DFT results

formula & space group & system & functional & remark & result & expt. \\
\hline
Cd₂HgSSeTe & C2 & - & PBEsol & doubtful: it relaxed to a cell whose proportions differ from the given one's by over 8% & calculated energy gap 0.0 eV & - \\
Cd₃Mg₃Se₂Te₄ & P3m1 & - & r2SCAN & - & lattice parameter a 4.490 Å; c-axis lattice parameter 21.96 Å & - \\
Mg5HfAu6 & C2/m & (100) surface, 20.9 Å film & HISS & - & average DOS within approximately ±0.2 eV of the Fermi level 0.308 states/eV per atom & - \\
VNi2Al & P4/mmm & (110) surface, 5.6 Å film & HSE06 & - & calculated energy gap 0.0 eV & bulk VNi2Al (Heusler, Fm-3m): band gap 0 eV (a metal, no gap) \\